First-principles data

GaCuZn$_{4}$As (P4/mmm); DFT (PBEsol); density of states within about 0.2 eV of the Fermi level: 0.317 states/eV per atom
Hf2GaO (P63/mmc); AM05; density of states within about 0.2 eV of the Fermi level: 0.625 states/eV per atom